DFT results

TiS2, In_Ti center in a sheet, 1 in 12
functional: DFT (LDA)
lattice constant a: 3.342 Å
height between the outermost atoms: 2.963 Å
mean distance from the doped site to its 6 nearest neighbours: 2.567 Å
change in area per atom: 1.597 %